Simulation summary

AlP3Si(001) surface (Pnma), 9.1 Å thick film / r2SCAN meta-GGA / calculated energy band gap 0.45 eV
Ba4Mg2AsO5 (C2), close pair / GGA-PBEsol (remark: doubtful) / total spin moment per cell 0.500 Bohr magnetons / largest atomic spin magnetic moment 0.146 Bohr magnetons / pair interaction energy E_int (negative values indicate attraction) -3.462 eV